{"compound": "monoclinic ZrHfCo4Si4", "space_group": "C2/m, no. 12", "method": "DFT (PBE)", "formation enthalpy [eV per atom]": -0.79}
{"compound": "trigonal Mo3Ti2ZrN6", "space_group": "P3m1, no. 156", "method": "BLYP", "remark": "doubtful: it includes the strain energy of another functional's geometry", "formation enthalpy [eV per atom]": -0.83}
{"compound": "orthorhombic HfScLa2", "space_group": "Pmm2, no. 25", "method": "PBE+rVV10L", "remark": "doubtful: it includes the strain energy of another functional's geometry", "formation enthalpy [eV per atom]": 0.26}
{"compound": "monoclinic Al8As7Sb", "space_group": "Pm, no. 6", "method": "r2SCAN meta-GGA", "remark": "doubtful: it includes the strain energy of another functional's geometry", "formation enthalpy [eV per atom]": -0.56}
{"compound": "hexagonal BiHf6Sb", "space_group": "P-6m2, no. 187", "method": "PET-OMat-S (machine-learned potential)", "formation enthalpy [eV per atom]": -0.11}
{"compound": "tetragonal Pb3GeSe4", "space_group": "P4/mmm, no. 123", "method": "DFT (PBEsol)", "formation enthalpy [eV per atom]": -0.42}
{"compound": "Cd2SiGeAs4", "space_group": "I-4", "method": "WC", "formation enthalpy [eV per atom]": -0.07}
{"compound": "rhombohedral CdSnSeTe", "space_group": "R3m, no. 160", "method": "rVV10", "formation enthalpy [eV per atom]": -0.37}
{"compound": "orthorhombic Ta2O5", "space_group": "Cmmm, no. 65", "system": "optimized from a Cmmm geometry", "method": "DFT (PBE)", "remark": "doubtful: it includes the strain energy of another functional's geometry", "formation enthalpy [eV per atom]": -2.79, "experimental value": "Ta2O5 (phase not stated): formation enthalpy -2100 kJ/mol, or -3.1 eV/atom (298 K)"}
{"compound": "TiMo", "space_group": "R-3m", "method": "optB88-vdW", "formation enthalpy [eV per atom]": 0.14}
{"compound": "tetragonal SrF2", "space_group": "P4_2/mnm, no. 136", "method": "DFT (PBEsol)", "remark": "doubtful: it includes the strain energy of another functional's geometry", "formation enthalpy [eV per atom]": -3.84, "experimental value": "SrF2 (Fm-3m): formation enthalpy -1214.6 kJ/mol (298 K)"}
{"compound": "trigonal InAuSe2", "space_group": "P3m1, no. 156", "method": "r2SCAN meta-GGA", "remark": "doubtful: it includes the strain energy of another functional's geometry", "formation enthalpy [eV per atom]": -0.33}
{"compound": "TaNb2N3", "space_group": "Cm", "method": "r2SCAN meta-GGA", "formation enthalpy [eV per atom]": -1.37}
{"compound": "monoclinic SbGa3PAs3", "space_group": "Pm, no. 6", "method": "PBE+SOC", "remark": "doubtful: it includes the strain energy of another functional's geometry", "formation enthalpy [eV per atom]": -0.10}
{"compound": "orthorhombic Ni3VSi8", "space_group": "Cmmm, no. 65", "method": "DFT (PBEsol)", "remark": "doubtful: it includes the strain energy of another functional's geometry", "formation enthalpy [eV per atom]": -0.31}
{"compound": "Ta3Nb3Sb2", "space_group": "Pmm2", "method": "PET-OMat-S (machine-learned potential)", "formation enthalpy [eV per atom]": -0.17}
{"compound": "rhombohedral Ti7CN6", "space_group": "R-3m, no. 166", "method": "PET-OMat-S (machine-learned potential)", "formation enthalpy [eV per atom]": -1.66}
{"compound": "NbN", "space_group": "Fm-3m", "method": "DFT (PBE)", "formation enthalpy [eV per atom]": -0.99, "experimental value": "NbN (phase not stated): formation enthalpy -56.2 kcal/mol, or -1.22 eV/atom (298 K)"}
{"compound": "trigonal Mo3W2VC6", "space_group": "P3m1, no. 156", "method": "DFT (PBE)", "formation enthalpy [eV per atom]": -0.19}
{"compound": "monoclinic Pb8Mn4Er2Mg9", "space_group": "Cm, no. 8", "method": "DFT (PBE)", "formation enthalpy [eV per atom]": 0.13}
{"compound": "Pb2SiC", "space_group": "Cm", "method": "MACE-MPA-0 (machine-learned potential)", "formation enthalpy [eV per atom]": 0.62}
{"compound": "SnTiMoTe6", "space_group": "Cm", "method": "r2SCAN meta-GGA", "remark": "doubtful: it includes the strain energy of another functional's geometry", "formation enthalpy [eV per atom]": -0.35}
{"compound": "ZnSnO3", "space_group": "R32", "method": "DFT-LDA", "remark": "doubtful: it includes the strain energy of another functional's geometry", "formation enthalpy [eV per atom]": -1.81}
{"compound": "cubic Zn4Fe4Y3", "space_group": "I-43m, no. 217", "method": "DFT (PBE)", "formation enthalpy [eV per atom]": -0.09}
{"compound": "rhombohedral MgPbI4", "space_group": "R-3m, no. 166", "method": "r2SCAN meta-GGA", "remark": "doubtful: it includes the strain energy of another functional's geometry", "formation enthalpy [eV per atom]": -0.87}
{"compound": "orthorhombic Al4In4As3Sb5", "space_group": "Pmm2, no. 25", "method": "DFT (PBEsol)", "formation enthalpy [eV per atom]": -0.15}
{"compound": "trigonal PbSi3C3Sn", "space_group": "P3m1, no. 156", "method": "rVV10", "formation enthalpy [eV per atom]": 0.01}
{"compound": "orthorhombic Pt3Co3Mo2", "space_group": "Pmmm, no. 47", "method": "r2SCAN meta-GGA", "remark": "doubtful: it includes the strain energy of another functional's geometry", "formation enthalpy [eV per atom]": 0.00}
{"compound": "orthorhombic KSbSTe", "space_group": "Pmm2, no. 25", "method": "PET-OMat-S (machine-learned potential)", "remark": "doubtful: it includes the strain energy of another functional's geometry", "formation enthalpy [eV per atom]": -0.37}
{"compound": "trigonal GaAl4InN6", "space_group": "P3m1, no. 156", "method": "DFT-LDA", "formation enthalpy [eV per atom]": -1.27}
{"compound": "monoclinic SnO2", "space_group": "C2/c, no. 15", "method": "WC", "remark": "doubtful: it includes the strain energy of another functional's geometry", "formation enthalpy [eV per atom]": -1.39, "experimental value": "SnO2 (rutile, P42/mnm): formation enthalpy -138.8 kcal/mol, or -2.006 eV/atom"}
{"compound": "trigonal ZrSi5C3Ge3", "space_group": "P3m1, no. 156", "method": "DFT-LDA", "remark": "doubtful: it includes the strain energy of another functional's geometry", "formation enthalpy [eV per atom]": 0.26}